When tetragonal CaOsB (space group P4/nmm) is calculated with DFT (PBEsol), the theoretical density is 6.33 g cm⁻³ and the density of states at the Fermi level is 0.70 per eV per atom.
When orthorhombic NdRe<sub>4</sub>Si<sub>2</sub> (space group Cmmm) is calculated with DFT (r2SCAN), the formation energy is -0.47 eV per atom.
We ran r2SCAN+rVV10 on rhombohedral Li<sub>2</sub>PrIBr<sub>2</sub> (space group R3m) and found that its formation energy is -1.50 eV per atom.
We ran r2SCAN+rVV10 on orthorhombic CsCaI3 (space group Pnma) and found that its net magnetic moment μ is 0.00 μ_B/atom.